AgRhMg2Sb2 (No. 111), (001) surface by r²SCAN (remark: on (001), next to Ag, Mg and Rh) -> barrier to splitting adsorbed H2 in r2SCAN 1.09 eV, barrier to splitting gaseous H2 in r2SCAN 0.97 eV, energy of H2's fragments side by side in r2SCAN 0.16 eV, transition-state energy for splitting H2 in r2SCAN 0.97 eV
Cu14Ni15TiH16 (No. 1), (001) surface by r²SCAN (remark: on the TiNi4H5 side of (001), next to Ni) -> barrier to splitting adsorbed H2 in r2SCAN 0.32 eV, transition-state energy for splitting H2 in r2SCAN 0.04 eV
Zr4ScN4 (No. 87), (310) surface by r²SCAN (remark: on (310), next to Zr) -> barrier to splitting adsorbed H2 in r2SCAN 0.32 eV, barrier to splitting gaseous H2 in r2SCAN 0.09 eV, transition-state energy for splitting H2 in r2SCAN 0.09 eV
CaSr5Si2O10 (No. 103), (102) surface by r²SCAN (remark: on the first side of (102), next to O and Sr) -> barrier to splitting adsorbed H2 in r2SCAN 0.08 eV, transition-state energy for splitting H2 in r2SCAN -0.12 eV